Simulation summary

Task: estimate the r²SCAN result for a neutral C interstitial (C_i) in Ba3Au2 in R-3, no. 148 (barium-rich, 30 atoms/cell) (remark: doubtful: it includes the strain energy of another functional's geometry).
Answer: defect formation energy 1.4 eV

Q: What does PET-OMat-S (machine-learned potential) give for a neutral Ti vacancy (site 2 of 2) in HfTi3Si8 in Amm2 (36-atom cell, from the pure elements)?
A: The defect formation energy is 3.1 eV.

Q: What does BLYP give for neutral Al on the C site (AlC) (6-fold site) in rhombohedral Al4C3 (C-rich chemical potentials, 28 atoms per supercell, biaxial ε_∥ = -1.5% in (0001)) (remark: doubtful: it includes the strain energy of another functional's geometry)?
A: The defect formation energy is 6.7 eV.

Q: What does PET-OMat-S (machine-learned potential) give for a neutral W vacancy in WMo2Si6 in C222 (36-atom cell, from the pure elements)?
A: The defect formation energy is 2.4 eV.

Task: estimate the LDA result for a neutral Pt vacancy (VPt) in PtPdSi2 in Pmc21, no. 26 (biaxially strained by -2% in the (001) plane (ordered-cell indices), supercell of 32 atoms, chemical potentials of the pure elements) (remark: doubtful: it includes the strain energy of another functional's geometry).
Answer: defect formation energy 2.2 eV

Q: What does PET-OMat-S (machine-learned potential) give for neutral As on the Nb site (AsNb) in NbAs2 in C2/m, no. 12 (arsenic-rich, 36 atoms/cell)?
A: The defect formation energy is 1.7 eV.

Task: estimate the GGA-PBEsol result for neutral Hf on the Zr site (HfZr) (site 2 of 2) in ordered Hf0.25Zr0.75O2 in I-42m, no. 121 (24-atom supercell, referenced to the pure elements) (remark: doubtful).
Answer: defect formation energy 0.0 eV

Task: estimate the MACE-MPA-0+D3(BJ) (machine-learned potential) result for a neutral O vacancy (VO) (site 2 of 4) in Si3CO8 in C2, no. 5 (24-atom supercell, referenced to the pure elements).
Answer: defect formation energy 5.2 eV

Q: What does GGA-PBE give for a neutral O vacancy (VO) (site 5 of 10) in Lu4AlNbO10 in Cc, no. 9 (32-atom supercell, referenced to the pure elements)?
A: The defect formation energy is 5.9 eV.

Task: estimate the PBE+D3 result for a neutral S vacancy (VS) in Cu2ZnSnS2Se2 in Fmm2, no. 42 (32-atom supercell, referenced to the pure elements) (remark: doubtful: it includes the strain energy of another functional's geometry).
Answer: defect formation energy 2.2 eV

Q: What does PET-OMAD-S (machine-learned potential) give for a neutral Cu vacancy (VCu) in L12 Cu3Ag (silver-rich, 32 atoms/cell)?
A: The defect formation energy is 1.0 eV.

Q: What does WC give for a neutral N vacancy (VN) in cubic GaN (gallium-rich, 32 atoms/cell) (remark: doubtful: it includes the strain energy of another functional's geometry)?
A: The defect formation energy is 2.7 eV.